Calculated properties

2H-MoS$_{2}$ (P6$_{3}$/mmc, no. 194), Ir-on-Mo substitution (IrMo), in the growth that favours it most; r2SCAN+rVV10 with HSE06 band edges; formation energy with Fermi level at valence band top (charge +3): 3.02 eV; formation energy with Fermi level at valence band top (charge +2): 2.85 eV; formation energy with Fermi level at valence band top (charge +1): 2.44 eV; formation energy with Fermi level at valence band top (charge 0): 3.01 eV; formation energy with Fermi level at valence band top (charge -1): 3.85 eV; formation energy with Fermi level at valence band top (charge -2): 5.34 eV
anti-ReO3 Cu3N, Dy atom occupying a Cu lattice site, atomic chemical potentials pinned by the products of host decomposition; r2SCAN with HSE06 band edges (remark: further charges may be stable); formation energy with Fermi level at valence band top (charge +2): 1.11 eV; formation energy with Fermi level at valence band top (charge +1): 1.91 eV; formation energy with Fermi level at valence band top (charge 0): 2.76 eV